ruthenium (space group Fm-3m), in tension along [111], other stresses relaxed
functional: r2SCAN
remark: past the first instability in r2SCAN
minimum phonon frequency over q-points commensurate with a small supercell at a tensile strain of 5% (excluding acoustic modes at Γ, imaginary given as negative): -2.26 THz
minimum phonon frequency over q-points commensurate with a small supercell at a tensile strain of 10% (excluding acoustic modes at Γ, imaginary given as negative): -4.38 THz
minimum phonon frequency over q-points commensurate with a small supercell at a tensile strain of 15% (excluding acoustic modes at Γ, imaginary given as negative): -5.34 THz

TiN (space group Fm-3m), in compression along [100], other stresses relaxed
functional: r2SCAN
lowest normal-mode frequency of a small supercell at 12% compression strain (center-of-mass translations omitted, negative for an unstable mode): -1.28 THz

calcium fluoride (space group Fm-3m), fluorite-type structure, in tension along [100], other stresses relaxed
functional: r2SCAN
remark: past the first instability in r2SCAN
minimum phonon frequency over q-points commensurate with a small supercell at a tensile strain of 12.5% (excluding acoustic modes at Γ, imaginary given as negative): -2.24 THz
minimum phonon frequency over q-points commensurate with a small supercell at a tensile strain of 15% (excluding acoustic modes at Γ, imaginary given as negative): -3.25 THz
minimum phonon frequency over q-points commensurate with a small supercell at a tensile strain of 17.5% (excluding acoustic modes at Γ, imaginary given as negative): -4.09 THz
minimum phonon frequency over q-points commensurate with a small supercell at a tensile strain of 27.5% (excluding acoustic modes at Γ, imaginary given as negative): -6.41 THz
minimum phonon frequency over q-points commensurate with a small supercell at a tensile strain of 42.5% (excluding acoustic modes at Γ, imaginary given as negative): -8.31 THz

tungsten (space group Im-3m), in biaxial tension in (110), equal strains in the plane, free along its normal
functional: r2SCAN
lowest vibrational frequency of a small supercell biaxially strained by 6% (rigid translations removed, imaginary shown as negative): 2.69 THz
lowest vibrational frequency of a small supercell biaxially strained by 8% (rigid translations removed, imaginary shown as negative): 2.06 THz